First-principles data

Q: What does HSE06 hybrid DFT give for a (11-20) slab of PtPdNi2 (R3m, rhombohedral) (5.3 Å film)?
A: The calculated band gap is 0.00 eV.

Q: What does WC give for a (001)-oriented film of Fe2Pd8Au (about 12 Å thick (on the ordered crystal's own axes))?
A: The work function is 4.46 eV.

Q: What does r2SCAN+rVV10 give for cubic nickel oxide (remark: not the ground state)?
A: The calculated widest gap near the Fermi level is 0.790 eV and the calculated gap between filled and empty levels is 0.790 eV.
When it is measured, the band gap is 4.0 eV (rock-salt, approximate, gap for the d states).

Task: estimate the DFT (PBEsol) result for a (001) film of TiIn (about 10 Å thick ({10-10} on the underlying hexagonal axes)).
Answer: lattice constant a 2.996 Å, lattice constant b 4.851 Å, mean distance to the nearest neighbour 2.910 Å and height between the outermost atoms 8.604 Å

Task: estimate the HSE06 hybrid DFT result for a (001) slab of Pb3S2Br2 (C2/m, monoclinic) (7.6 Å film).
Answer: calculated band gap 2.44 eV

Task: estimate the HSE06 hybrid DFT result for Ta2Mo9 (P-1, triclinic).
Answer: calculated band gap 0.00 eV

Task: estimate the r2SCAN-L result for Ca2Pb4Te2Se3S (Pmmm, orthorhombic) (remark: doubtful).
Answer: hole mass (harmonic mean over directions) 0.187 m_e

Q: What does HISS give for Mg4Sc3Ag (P4/mmm, tetragonal)?
A: The density of states within about 0.2 eV of the Fermi level is 0.597 states/eV per atom.